First-principles data

Within G₀W₀@r2SCAN + r2SCAN relaxation energies, titanium substituting for silicon (Ti(Si)) in HfO₄Si (I4₁/amd, no. 141) (remark: less sure for a partly filled d or f shell; the host's gap may be too narrow; not converged with the cell's size; not checked against measurements) is found to have a (0/−) CTL above the VBM of 6.17 eV.
Within r2SCAN on r2SCAN+rVV10 geometries, a C atom (in CF2; bonded to 2 F, and to Si and Co of the surface) of reacted CF3 (split into CF2 (on Co and Si) and F (on Si)) on bare CoSi2(111), ending in a Si-Co-Si trilayer (coverage 0.91 per nm²) (remark: other products may be lower) is found to have a Bader charge on C in the ground state of 0.56 e, a net Bader charge of the core-ionized carbon atom, core-hole charge included of 0.01 e and a Bader electrons gained by the adsorbate upon core-hole creation (overestimates the charge transfer) of 0.94.
An O atom (neighbours Ga at 1.96 Å (which has 4 O), In at 2.11 Å (5 O), In at 2.16 Å (5 O), In at 2.65 Å (6 O); 1.96 Å from the defect) at an O vacancy (charge +2; the missing O was bonded to 3 In and 1 Ga; nearest metals In at 2.2 Å, In at 2.3 Å, In at 2.4 Å, Ga at 2.4 Å and In at 3.1 Å) in amorphous indium gallium zinc oxide with an atomic ratio of In:Ga:Zn = 4:1:1 (1 eV broadening applied, energy calibrant: measured ZnO peak) was studied in r2SCAN with half a core hole (remark: such values missed their lab check; a learned potential made the glass), where its O K-edge absorption onset at a cross section of 0.25 Mb equals 531.51 eV, its normalized first moment of the O K-edge XAS spectrum over 528–548 eV equals 538.53 eV, its O K-edge NEXAFS peak position (1st of 3) equals 534.1 eV, its energy of the 2nd of 3 peaks in the O K-edge XANES equals 539.7 eV and its position of the 3rd of 3 oxygen K-edge X-ray absorption peaks equals 545.4 eV.
A surface Ta atom (bonded to 5 N, and to N of the adsorbate; 0.1 Å below the adsorbate-free surface's top heavy atom) beside intact adsorbed N2O on distorted form of the adsorbate-free c-TaN(100) surface (at a coverage of 0.65/nm²) was studied in r2SCAN ΔSCF on r2SCAN+rVV10 geometries (remark: its lab check passed, but had no case like this; the thin slab distorts; the surface is metastable, as it has a lower form; the slab is probably too thin, so it may be 0.4 eV off; at best metastable, as a reacted form is lower), where its Ta 4f7/2 binding energy shift relative to the substrate peak equals 0.30 eV, its ΔBE_initial(Ta 4f7/2) vs. substrate peak equals 0.12 eV and its Ta 4f7/2 final-state shift vs. the substrate line equals 0.18 eV.
Within rev-vdW-DF2//r2SCAN+rVV10, the reaction SiCl2(g) + H* → SiHCl2* (insertion in a surface bond) at a surface Si atom on H-passivated Si₀.₅Ge₀.₅(001)-(2×1) strained to the Si lattice constant (−2.0%) (2.36 nm² surface cell) (remark: not checked against measurements; one random arrangement of the alloy) is found to have an adsorption energy before reaction (negative if bound) of -0.56 eV and a reaction energy relative to the separated reactants of -1.72 eV.
An O atom (neighbours Ga at 1.90 Å (which has 5 O), Ga at 1.91 Å (4 O), In at 2.25 Å (6 O), In at 2.43 Å (6 O); 3.97 Å from the defect) at an O vacancy (charge +2; the missing O was bonded to 1 In and 2 Ga; nearest metals Ga at 2.1 Å, In at 2.4 Å, Ga at 2.6 Å, In at 3.3 Å and In at 3.3 Å) in amorphous indium gallium oxide with an atomic In:Ga ratio of 2:1 was studied in LAK on r2SCAN geometries (remark: such values missed their lab check; a learned potential made the glass; the sign means little, as η is near 1), where its oxygen-17 quadrupolar coupling C_Q equals 3.12 MHz and its quadrupolar asymmetry parameter η_Q equals 0.98.
Ruthenium substituting for aluminum (Ru(Al)) in wurtzite AlN (overall spin moment 2 μB when the defect charge is -1, 3 μB when it is -2) was studied in DFT-r2SCAN (remark: the spin is unsure), where its configuration coordinate displacement ΔQ for the -1/-2 transition equals 5.60 amu^½ Å and its peak atomic displacement for the -1/-2 charge-state pair equals 0.50 Å.
gaseous ScH2(OH) (name: dihydrido(hydroxo)scandium) was studied in binary-encounter-Bethe (BEB) theory on Hartree-Fock orbitals with an ωB97M-V threshold (remark: not checked against measurements; Hartree-Fock's electronic state may differ from DFT's), where its maximum total electron-impact ionization cross section equals 6.54 Å² and its position of the maximum in the electron ionisation cross-section equals 70 eV.